| Crystal | Symmetry | Case | measured | Functional | Remark | Magnetic moment per atom [Bohr magnetons per atom] |
|---|---|---|---|---|---|---|
| VMnFeAl | F-43m, No. 216 | (110) face, 6.0 Å thick | - | PBEsol | doubtful | 0.54 |
| TiCrN | P4/nmm, No. 129 | (100) face, 4.4 Å thick | - | r²SCAN | doubtful | 0.54 |
| HfCoPt2 | I4/mmm, No. 139 | (100) face, 7.8 Å thick | - | r²SCAN | - | 0.38 |
| MnFe2Co2 | Fmmm | (001) surface, 9.9 Å film | - | r²SCAN | - | 2.58 |
| BaY2NiO5 | Immm, No. 71 | (100) face, 7.5 Å thick | - | r²SCAN+rVV10 | not the ground state | 0.22 |
| KMnSb | P4/nmm | (100) surface, 11.4 Å film | - | PBEsol | not the ground state | 1.31 |
| Fe5Sn | C2/m, No. 12 | (100) face, 14.3 Å thick | - | HSE12s | - | 2.52 |
| Ag3MnF7 | Cm, No. 8 | (010) face, 3.5 Å thick | - | PBEsol | - | 0.27 |
| Zr2MnRh | - | (110) thin film, approx. thickness 11 Å, Ti instead of the outermost Mn | - | EV93 | - | 0.20 |
| CrCo5Al4 | P4/mmm, No. 123 | - | - | HSEsol | - | 0.42 |
| β-Co | - | - | saturation moment per atom = 1.7 μB (fcc, approximate value) | LDA | - | 1.59 |
| U2Ni3Al | P63/mmc, No. 194 | (10-10) face, 4.5 Å thick | - | PBEsol | - | 0.69 |
| ordered CoNiGe0.5Si1.5 | Fmm2, No. 42 | - | - | r²SCAN | - | 0.12 |
| MnNi5Ga2 | Fmmm, No. 69 | - | - | LDA | - | 0.49 |
| LaRuCo2 | R3m, No. 160 | (11-20) face, 4.1 Å thick | - | r²SCAN+rVV10 | - | 1.04 |
| CrPd5Au6 | Immm | - | - | r²SCAN | not the ground state | 0.35 |